With optB88-vdW, we obtain for Ta3NbRu4 [I4/mmm] (remark: doubtful: it includes the strain energy of another functional's geometry) a ΔH_mix relative to TaRu (P4/mmm) and NbRu (P4/mmm) of 0.058 meV per atom.